Calculations on an O vacancy with added F near the interface of amorphous Al2O3 on amorphous InGaZn4O7 (6.4 Å into the amorphous InGaZn4O7 from interface 1) with HSE06 hybrid DFT (remark: one site in one model) yield a M_tot (spin) for charge state +1 of 0.00 Bohr magnetons, a shortest bond distance from the F atom, to a neighbouring In, charge state +1 of 2.189 Å and a Q(F) from IAO analysis, charge state +1 of -0.59 e. With HSE06 hybrid DFT, we obtain for Re on Mo's site beside an adatom of H in free-standing monolayer 2H-MoSe2 (remark: the same atoms are lower as another defect; such sites, shapes and spins missed their lab check) an overall spin moment when the charge is 0 of 0.0 Bohr magnetons, a separation between the Re atom and its closest neighbour, Se, for q = 0 of 2.45 Å, a Bader (QTAIM) charge of the Re atom, q = 0 of 0.60 e, a separation between the H atom and its closest neighbour, Se, for q = 0 of 1.53 Å, a vertical height of H above the outermost atomic layer of the monolayer, charge state 0 of 1.18 Å and a Bader (QTAIM) charge of the H atom, q = 0 of -0.14 e. With HSE06 hybrid DFT, we obtain for interstitial Se inside the layer of free-standing Janus 2H-MoSSe monolayer (remark: the same atoms are lower as another defect; may be a broken-symmetry spin state; such sites, shapes and spins missed their lab check) an overall spin moment when the charge is -1 of 1 Bohr magnetons. With HSE06 hybrid DFT, we obtain for an O vacancy near the interface of SiO2 on Si3N4 (2.6 Å into the amorphous SiO2 from interface 2, at a site bonded to 2 Si) (remark: one site in one model) a M_tot (spin) for charge state 0 of 0.00 Bohr magnetons and a nearest Si–Si spacing across the vacancy for q = 0 of 2.30 Å. Calculations on Mn_Zr defect in a free-standing 1T-ZrS2 monolayer with HSE06 hybrid DFT (remark: such sites, shapes and spins missed their lab check) yield an overall spin moment when the charge is -2 of 5 Bohr magnetons, a separation between the Mn atom and its closest neighbour, S, for q = -2 of 2.63 Å and a Bader (QTAIM) charge of the Mn atom, q = -2 of 1.29 e. With HSE06 hybrid DFT, we obtain for substitutional Cr on the W site in freestanding 2H-WS2 monolayer (remark: may be a broken-symmetry spin state; such sites, shapes and spins missed their lab check) an overall spin moment when the charge is +1 of 1 Bohr magnetons, an overall spin moment when the charge is 0 of 0.0 Bohr magnetons and an overall spin moment when the charge is -1 of 1 Bohr magnetons. With HSE06 hybrid DFT, we obtain for an O dangling bond (backed by one Si) with added H near the interface of SiO2 on Si(111) (4.2 Å into the amorphous SiO2 from interface 1) (remark: one site in one model) a M_tot (spin) for charge state 0 of 0.00 Bohr magnetons. Calculations on an O vacancy with added NH near the interface of amorphous SiO2 on amorphous InGaZnO4 (model 2) (6.6 Å into the amorphous InGaZnO4 from interface 1) with HSE06 hybrid DFT (remark: one site in one model; the passivant doesn't stay bonded at the defect) yield a M_tot (spin) for charge state +1 of 1 Bohr magnetons and a Hirshfeld spin moment of the N atom carrying the most spin, charge state +1 of 0.72 Bohr magnetons.